Calculated properties

When the surface reaction HCOOH(ads) → CHOH(ads) + O(ads) on Cp-covered Ru(0001) (1.3 Cp nm⁻²) (supercell area of 1.59 nm²) is calculated with rev-vdW-DF2 (remark: this method missed its lab check on clean surfaces' barriers; the clean surface's cell may differ in width), the energy of the transition state less that on the clean surface, both relative to the gas is 0.22 eV.
When the reaction Rh(acac)(cod)* + H* → Rh(cod)* + Hacac* on Rh(111) precovered with 5.1 H per nm² (1.57 nm² cell, Hacac: acetylacetone (enol), acac: acetylacetonate, cod: 1,5-cyclooctadiene) is calculated with RPBE//rev-vdW-DF2 (remark: a lower path, on which other bonds change too, may exist; the clean surface's value is doubtful; the clean surface's cell may differ in width), the energy of the transition state less that on the clean surface, both relative to the gas is 0.01 eV.
When the H abstraction step Mo(N(CH3)2)4* → Mo(CH3NCH2)(N(CH3)2)3* + H* on molybdenum(110) at a CO precoverage of 9.1 nm⁻² (supercell area of 1.75 nm²) is calculated with r2SCAN+rVV10//rev-vdW-DF2 (remark: the same calculation in rev-vdW-DF2 missed its lab check on clean surfaces' barriers; it binds differently on the clean surface), the energy of the transition state less that on the clean surface, both relative to the gas is 1.27 eV.
We ran RPBE//rev-vdW-DF2 on bond cleavage in N2H4* to yield NH2NH* and H* on Ir(111) with an acetylacetonate adlayer of 1.9 ligands nm⁻² (1.61 nm² cell, acac: acetylacetonate) (remark: the clean surface's cell may differ in width) and found that its energy of the transition state less that on the clean surface, both relative to the gas is 0.27 eV.